Computed values

1. elementary step CH3CH2OH* → CH3CH2O* + H* on (CH3)3CN-covered Mo(110) with 2.9 preadsorbed (CH3)3CN per nm², 1.75 nm² cell: harmonic transition-state theory on rev-vdW-DF2 (remark: this method missed its lab check on clean surfaces' barriers) log10 of the forward rate constant in s⁻¹ (200 °C) 9.6, log10 of the forward rate constant in s⁻¹ (300 °C) 10.0, log10 of the forward rate constant in s⁻¹ (400 °C) 10.3, log10 of the backward rate constant in s⁻¹ (300 °C, per site at unit coverages) -3.2
2. reaction Co(cyclo[CCHCHCHCH])(Cp)* → Co(Cp)* + cyclo[CCHCHCHCH]* on Co/Si-terminated CoSi(100): harmonic transition-state theory on optB88-vdW//rev-vdW-DF2 (remark: the same calculation in rev-vdW-DF2 missed its lab check on barriers; an adsorbate's ring lies on the surface, and has nearly left its metal) log10 of the forward rate constant in s⁻¹ (200 °C) 5.5, log10 of the forward rate constant in s⁻¹ (300 °C) 6.9, log10 of the forward rate constant in s⁻¹ (400 °C) 7.9
3. dissociation of adsorbed SiHCl3 into SiHCl2* and Cl* on Si-terminated CoSi2(111) bearing 3.6 CO per nm², 1.12 nm² cell: harmonic transition-state theory on r2SCAN+rVV10//rev-vdW-DF2 (remark: the same calculation in rev-vdW-DF2 missed its lab check on clean surfaces' barriers) log10 of the forward rate constant in s⁻¹ (200 °C) -3.0, log10 of the forward rate constant in s⁻¹ (300 °C) -0.3, log10 of the forward rate constant in s⁻¹ (400 °C) 1.7, log10 of the backward rate constant in s⁻¹ (300 °C, per site at unit coverages) -3.6, log10 of the reaction probability per collision from the gas (300 °C, if the layer doesn't block it) -12.3
4. reaction H2* + I* → HI* + H* on Mo/Si-terminated tetragonal MoSi2(110): harmonic transition-state theory on optB88-vdW//rev-vdW-DF2 (remark: the same calculation in rev-vdW-DF2 missed its lab check on barriers) log10 of the forward rate constant in s⁻¹ (200 °C, per site at unit coverages) -1.2, log10 of the forward rate constant in s⁻¹ (300 °C, per site at unit coverages) 1.2, log10 of the forward rate constant in s⁻¹ (400 °C, per site at unit coverages) 2.8, log10 of the backward rate constant in s⁻¹ (300 °C, per site at unit coverages) 11.9
5. loss of one H atom from adsorbed CH3C(O)2CHC(CH2)O to the Rh(100) surface, leaving CH3C(O)2CHC(CH)O* and H*: harmonic transition-state theory on optB88-vdW//rev-vdW-DF2 (remark: the same calculation in rev-vdW-DF2 missed its lab check on barriers) log10 of the forward rate constant in s⁻¹ (200 °C) 5.2, log10 of the forward rate constant in s⁻¹ (300 °C) 6.6, log10 of the forward rate constant in s⁻¹ (400 °C) 7.6, log10 of the backward rate constant in s⁻¹ (300 °C, per site at unit coverages) 8.1
6. the reaction Ru(cymene)(chd)* + O* → Ru(cymene)* + cyclo[CH(O)CH2CH2CHCHCH]* on Ru(0001) precovered with 7.5 O per nm², 1.59 nm² cell, chd: 1,3-cyclohexadiene, cymene: p-cymene: harmonic transition-state theory on r2SCAN+rVV10//rev-vdW-DF2 (remark: the same calculation in rev-vdW-DF2 missed its lab check on clean surfaces' barriers; includes a transfer of charge that depends on the cell, and is probably overstated; the path may rise further; only an estimate, as no saddle converged; may be too fast, as any rise to the separated fragments isn't counted) log10 of the forward rate constant in s⁻¹ (200 °C, per site at unit coverages) -2.1, log10 of the forward rate constant in s⁻¹ (300 °C, per site at unit coverages) 0.6, log10 of the forward rate constant in s⁻¹ (400 °C, per site at unit coverages) 2.4
7. reaction Ir(MeCp)(chd)* → Ir(chd)* + (MeCp)* on Ir(111) precovered with 7.4 O per nm², 1.61 nm² cell, chd: 1,3-cyclohexadiene: harmonic transition-state theory on optB88-vdW//rev-vdW-DF2 (remark: the same calculation in rev-vdW-DF2 missed its lab check on clean surfaces' barriers; an adsorbed state may be short-lived; the path may rise further; only an estimate, as no saddle converged; may be too fast, as any rise to the separated fragments isn't counted) log10 of the forward rate constant in s⁻¹ (200 °C) 4.0, log10 of the forward rate constant in s⁻¹ (300 °C) 5.6, log10 of the forward rate constant in s⁻¹ (400 °C) 6.7
8. reaction IrCl(CO)3* → IrCl(CO)2* + CO* on Si-terminated IrSi(011) (axes b < a < c) precovered with 19.1 Ir per nm², 1.57 nm² cell: harmonic transition-state theory on r2SCAN+rVV10//rev-vdW-DF2 (remark: the same calculation in rev-vdW-DF2 missed its lab check on clean surfaces' barriers; an adsorbed state may be short-lived; it may split as it lands; may be too fast, as any rise to the separated fragments isn't counted) log10 of the forward rate constant in s⁻¹ (200 °C) 12.7, log10 of the forward rate constant in s⁻¹ (300 °C) 12.7, log10 of the forward rate constant in s⁻¹ (400 °C) 12.7
9. reaction NiH(tmeda)Cl* + H* → Ni(tmeda)Cl* + H2* on Al-terminated NiAl(100), tmeda: tetramethylethylenediamine: harmonic transition-state theory on rev-vdW-DF2 (remark: this method missed its lab check on barriers; the saddle has no imaginary mode on a rigid slab) log10 of the forward rate constant in s⁻¹ (200 °C, per site at unit coverages) -3.8, log10 of the forward rate constant in s⁻¹ (300 °C, per site at unit coverages) -0.7, log10 of the forward rate constant in s⁻¹ (400 °C, per site at unit coverages) 1.4, log10 of the backward rate constant in s⁻¹ (300 °C, per site at unit coverages) 5.2
10. loss of one H atom from adsorbed CH3N(CH3)CH2CH(O)N(CH3)CH3 to the Co(0001) surface, leaving CH3N(CH3)CH(O)CHN(CH3)CH3* and H*: harmonic transition-state theory on RPBE//rev-vdW-DF2 log10 of the forward rate constant in s⁻¹ (200 °C) -3.5, log10 of the forward rate constant in s⁻¹ (300 °C) -0.8, log10 of the forward rate constant in s⁻¹ (400 °C) 1.1, log10 of the backward rate constant in s⁻¹ (300 °C, per site at unit coverages) 5.6
11. reaction Ni(acac)2* + H* → Ni(acac)* + Hacac* on Ni/Si-terminated NiSi(111) precovered with 2.6 H per nm², 1.54 nm² cell, Hacac: acetylacetone (enol), acac: acetylacetonate: harmonic transition-state theory on r2SCAN+rVV10//rev-vdW-DF2 (remark: the same calculation in rev-vdW-DF2 missed its lab check on clean surfaces' barriers; the layer rearranges into a higher form than its reference, and a lower one may exist; the barrier may be far too high, as the path may not begin at the reactant's lowest pose; only an estimate, as no saddle converged; may be too fast, as any rise to the separated fragments isn't counted) log10 of the forward rate constant in s⁻¹ (200 °C, per site at unit coverages) -6.4, log10 of the forward rate constant in s⁻¹ (300 °C, per site at unit coverages) -3.2, log10 of the forward rate constant in s⁻¹ (400 °C, per site at unit coverages) -1.0
12. MoOBr_ads → MoO_ads + Br_ads on silicon-terminated Mo5Si3(110): harmonic transition-state theory on r2SCAN+rVV10//rev-vdW-DF2 (remark: the same calculation in rev-vdW-DF2 missed its lab check on barriers; the barrier may be too low, as DFT didn't follow the whole path) log10 of the forward rate constant in s⁻¹ (200 °C) -1.4, log10 of the forward rate constant in s⁻¹ (300 °C) 1.2, log10 of the forward rate constant in s⁻¹ (400 °C) 3.0, log10 of the backward rate constant in s⁻¹ (300 °C, per site at unit coverages) 3.0